Q: What does DFT (LDA) give for tetragonal (P42/nmc) HfO2 with In on 12.5% of the cation sites and Nb on 12.5% of the cation sites (stress-free, one quasi-random Hf24In4Nb4O64 cell) (remark: the same calculation in r2SCAN+rVV10 missed its lab check; the tetragonal cell is distorted, and is tetragonal only on average)?
A: The orientationally averaged static dielectric constant, clamped cell is 46.0, the smallest principal component of the clamped static dielectric tensor is 19.5, the middle eigenvalue of the static dielectric tensor at fixed strain is 49.1 and the greatest principal value of the static relative permittivity tensor at zero strain change is 69.5.

Q: What does ωB97X-D3(BJ) give for the reactant complex of the gas-phase reaction Al(CH3CH(CH3)O)(CH3)2 + Si(NH2)(OSiH3)3 → Al(CH3)2(NH2) + Si(OSiH3)3(OCH(CH3)2) (singlet; second reactant: a molecular model of an amino group on oxide; surface modeled: silicon oxynitride)?
A: The silicon–oxygen distance for the bond that the reaction forms is 3.04 Å and the Mayer bond order of the Si–O bond formed in the reaction is 0.00.

Q: What does B2GP-PLYP-D3(BJ)//ωB97X-D3(BJ) give for the gas-phase dissociative ionization e⁻ + Hf(iPr)Cl3 → Hf(iPr)Cl2 + Cl⁺ + 2 e⁻ (remark: not checked against measurements)?
A: The minimum energy thermochemically required for the reaction at 0 K is 18.42 eV.

Task: estimate the PBE0-D3(BJ)//ωB97X-D3(BJ) result for the electron-induced ion-pair dissociation of gaseous Ru(CO)2(N2) into N2⁺ and Ru(CO)2⁻ (remark: not checked against measurements).
Answer: minimum energy thermochemically required for the reaction at 0 K 15.27 eV